Calculated properties

| crystal | theory | remark | result |
|---|---|---|---|
| isolated Co adatom at the A step of stepped Os(0001) (square microfacet) | transition-state theory on RPBE with r²SCAN+rVV10's prefactor | the same calculation in r2SCAN+rVV10 missed its lab check on barriers | rate per path of descending the step by a hop (25 °C) 15000 s⁻¹; rate per path of descending the step by a hop (100 °C) 720000 s⁻¹; rate per path of descending the step by a hop (250 °C) 5.7e+07 s⁻¹; rate per path of descending the step by a hop (400 °C) 6.5e+08 s⁻¹ |
| a single Ir adatom at a B step (with a triangular microfacet), with Al in every second site of its edge, of Ir(111) | transition-state theory on r²SCAN+rVV10 | this method missed its lab check on barriers; the adatom is metastable, as it's lower once it enters or rearranges the surface; the program warned about an electronic state; the added element's arrangement is assumed | rate per path of descending the step by a hop (25 °C) 0.044 s⁻¹ |
| isolated Al adatom at the A step of stepped Ti(0001) (square microfacet) | transition-state theory on PBEsol | the same calculation in r2SCAN+rVV10 missed its lab check on barriers | rate per path of descending the step by a hop (25 °C) 6e-07 s⁻¹; rate per path of descending the step by a hop (100 °C) 0.0041 s⁻¹; rate per path of descending the step by a hop (250 °C) 96 s⁻¹; rate per path of descending the step by a hop (400 °C) 26000 s⁻¹ |
| single Al adatom at an Ni-substituted B-type step of Al(111), with every second edge atom replaced by Ni | transition-state theory on PBEsol with r²SCAN+rVV10's prefactor | the same calculation in r2SCAN+rVV10 missed its lab check on barriers; a lower route may have been missed; the adatom is metastable, as it's lower once it enters or rearranges the surface; probably depends on the cell's size; the clean slab's structure differs between functionals; the added element's arrangement is assumed; only a scale, as the barrier is under 3 kT | rate per path of descending the step by a hop (25 °C) 6.4e+11 s⁻¹; rate per path of descending the step by a hop (100 °C) 9.1e+11 s⁻¹; rate per path of descending the step by a hop (250 °C) 1.3e+12 s⁻¹; rate per path of descending the step by a hop (400 °C) 1.7e+12 s⁻¹ |
| isolated Hf adatom at the A step of stepped Rh(111) (square microfacet) | transition-state theory on r²SCAN+rVV10 with PBEsol's prefactor | this method missed its lab check on barriers; the slab's magnetism may be an artefact | rate per path of descending the step by a hop (25 °C) 5.1e-05 s⁻¹; rate per path of descending the step by a hop (100 °C) 0.11 s⁻¹; rate per path of descending the step by a hop (250 °C) 650 s⁻¹; rate per path of descending the step by a hop (400 °C) 82000 s⁻¹ |
| isolated Sb adatom at the A step of stepped Zn(0001) (square microfacet) | transition-state theory on RPBE with r²SCAN+rVV10's prefactor | the same calculation in r2SCAN+rVV10 missed its lab check on barriers; only a scale, as the barrier is under 3 kT | rate per path of descending the step by a hop (100 °C) 1.6e+11 s⁻¹; rate per path of descending the step by a hop (250 °C) 3.4e+11 s⁻¹; rate per path of descending the step by a hop (400 °C) 5.2e+11 s⁻¹ |
| Ag adatom at a close-packed Pt(100) step | transition-state theory on r²SCAN+rVV10 | this method missed its lab check on barriers; the program warned about an electronic state | rate per path of descending the step by a hop (25 °C) 16 s⁻¹; rate per path of descending the step by a hop (100 °C) 2800 s⁻¹; rate per path of descending the step by a hop (250 °C) 1e+06 s⁻¹; rate per path of descending the step by a hop (400 °C) 2.7e+07 s⁻¹ |
| Ta adatom at a close-packed Cu(100) step | transition-state theory on PBEsol with r²SCAN+rVV10's prefactor | the same calculation in r2SCAN+rVV10 missed its lab check on barriers; the adatom is metastable, as it's lower once it enters or rearranges the surface; functionals disagree on its spin | rate per path of descending the step by a hop (25 °C) 2.7e-16 s⁻¹; rate per path of descending the step by a hop (100 °C) 1.2e-10 s⁻¹; rate per path of descending the step by a hop (250 °C) 0.00034 s⁻¹; rate per path of descending the step by a hop (400 °C) 1.3 s⁻¹ |
| isolated Zn adatom at the A step of stepped Au(111) (square microfacet) | transition-state theory on r²SCAN+rVV10 | this method missed its lab check on barriers | rate per path of descending the step by a hop (25 °C) 4.6e+09 s⁻¹; rate per path of descending the step by a hop (100 °C) 1.6e+10 s⁻¹; rate per path of descending the step by a hop (250 °C) 6.9e+10 s⁻¹ |
| adsorbed Ag monomer at a type-B step (triangular microfacet) on Mg(0001) | transition-state theory on RPBE with r²SCAN+rVV10's prefactor | the same calculation in r2SCAN+rVV10 missed its lab check on barriers; the adatom is metastable, as it's lower once it enters or rearranges the surface; only a scale, as the barrier is under 3 kT | rate per path of descending the step by a hop (400 °C) 1.1e+11 s⁻¹ |
| a single Ru adatom at a close-packed step of Ni(100) | transition-state theory on r²SCAN+rVV10 with RPBE's prefactor | this method missed its lab check on barriers; the adatom is metastable, as it's lower once it enters or rearranges the surface | rate per path of descending the step by a hop (25 °C) 9.6e-13 s⁻¹; rate per path of descending the step by a hop (100 °C) 8.1e-08 s⁻¹; rate per path of descending the step by a hop (250 °C) 0.033 s⁻¹; rate per path of descending the step by a hop (400 °C) 42 s⁻¹ |
| a single Rh adatom at a B step (with a triangular microfacet) of Pd(111) | transition-state theory on r²SCAN+rVV10 with PBEsol's prefactor | this method missed its lab check on barriers; the adatom is metastable, as it's lower once it enters or rearranges the surface; the slab's magnetism may be an artefact | rate per path of descending the step by a hop (25 °C) 2.0 s⁻¹; rate per path of descending the step by a hop (100 °C) 520 s⁻¹; rate per path of descending the step by a hop (250 °C) 300000 s⁻¹; rate per path of descending the step by a hop (400 °C) 9.9e+06 s⁻¹ |
| a single Mn adatom at a B step (with a triangular microfacet) of Ru(0001) | transition-state theory on r²SCAN+rVV10 with PBEsol's prefactor | this method missed its lab check on barriers; the program warned about an electronic state; the slab's magnetism may be an artefact | rate per path of descending the step by a hop (25 °C) 12 s⁻¹; rate per path of descending the step by a hop (100 °C) 2200 s⁻¹; rate per path of descending the step by a hop (250 °C) 860000 s⁻¹; rate per path of descending the step by a hop (400 °C) 2.4e+07 s⁻¹ |
| a single Pd adatom at an A step (with a square microfacet) of Hf(0001) | transition-state theory on PBEsol | the same calculation in r2SCAN+rVV10 missed its lab check on barriers | rate per path of descending the step by a hop (25 °C) 4e-09 s⁻¹; rate per path of descending the step by a hop (100 °C) 6e-05 s⁻¹; rate per path of descending the step by a hop (250 °C) 3.5 s⁻¹; rate per path of descending the step by a hop (400 °C) 1500 s⁻¹ |